Simulation summary

Formula & Space group & System & Method & Remark & Result \\
\hline
Hf$_{2}$Co intermetallic & P-3m1, trigonal & fixed Hf$_{2}$Ru cell & MS1 & - & density of electronic states g(E) within roughly 0.2 eV on either side of the Fermi level 1.386 states/eV per atom \\
strontium pernitride & C2/c, monoclinic & - & HSEsol & - & density of electronic states g(E) within roughly 0.2 eV on either side of the Fermi level 0.376 states/eV per atom \\
WPt$_{3}$ intermetallic & P4/mmm, tetragonal & - & PBEsol & - & density of electronic states g(E) within roughly 0.2 eV on either side of the Fermi level 0.675 states/eV per atom; average electron speed at the Fermi level 5.883 10⁵ m/s; arithmetic mean of the Voigt and Reuss shear moduli 116.0 GPa; Young's modulus E in the Hill approximation 308.1 GPa; elastic stiffness constant C$_{11}$ 514.5 GPa; elastic stiffness constant C$_{12}$ 147.3 GPa \\
Cu$_{2}$Al$_{3}$ intermetallic & P-3m1, trigonal & fixed Pt$_{2}$Al$_{3}$ cell & r2SCAN & - & density of electronic states g(E) within roughly 0.2 eV on either side of the Fermi level 0.281 states/eV per atom \\
Zr$_{2}$Zn intermetallic & P6$_{3}$/mmc, hexagonal & - & PBEsol & - & density of electronic states g(E) within roughly 0.2 eV on either side of the Fermi level 1.446 states/eV per atom; Drude ħω_p (rms average over x, y and z) 3.720 eV; intraband plasma energy for polarisation parallel to the basal plane 3.700 eV; bare c-axis plasma frequency ω$_{p}$,c 3.761 eV; ρ × λ (directional average) 10.43 10⁻¹⁶ Ω m²; bulk resistivity × MFP, basal plane 10.55 10⁻¹⁶ Ω m² \\
HfW intermetallic & Fd-3m, cubic & - & r2SCAN & - & density of electronic states g(E) within roughly 0.2 eV on either side of the Fermi level 0.997 states/eV per atom; average electron speed at the Fermi level 5.706 10⁵ m/s \\
PtAg$_{2}$CuAl$_{4}$ intermetallic & P3m1, trigonal & - & HSE06 & - & density of electronic states g(E) within roughly 0.2 eV on either side of the Fermi level 0.158 states/eV per atom \\
MoW$_{2}$GeC$_{4}$ & P3m1, trigonal & -1% isotropic strain within the (11-20) plane & HSE06 & - & density of electronic states g(E) within roughly 0.2 eV on either side of the Fermi level 0.321 states/eV per atom; E$_{strain}$ 2.332 meV/atom; direction-averaged in-plane stress σ$_{ip}$ (positive for tension) -3.649 GPa \\
CV$_{2}$ & P-3m1, trigonal & uniaxial strain ε = +2% along [0001] & SCAN & - & density of electronic states g(E) within roughly 0.2 eV on either side of the Fermi level 0.413 states/eV per atom; average electron speed at the Fermi level 2.250 10⁵ m/s; E$_{strain}$ 4.905 meV/atom; stress along the uniaxial loading direction (positive for tension) 8.189 GPa \\
B$_{5}$P$_{3}$BiSb & R3m, rhombohedral & - & PBEsol & - & density of electronic states g(E) within roughly 0.2 eV on either side of the Fermi level 0.086 states/eV per atom \\
Ti$_{2}$CSi MAX phase & - & - & HSE12 & doubtful & density of electronic states g(E) within roughly 0.2 eV on either side of the Fermi level 0.253 states/eV per atom \\
manganese platinum germanide Mn$_{2}$PtGe & P4/mmm, tetragonal & uniaxial strain ε = -1.2% along [100] & WC & - & density of electronic states g(E) within roughly 0.2 eV on either side of the Fermi level 0.819 states/eV per atom; average electron speed at the Fermi level 2.499 10⁵ m/s; degree of spin polarisation around E$_{F}$ -50.79 %; largest single-site spin moment (m$_{max}$) 3.143 μ_B \\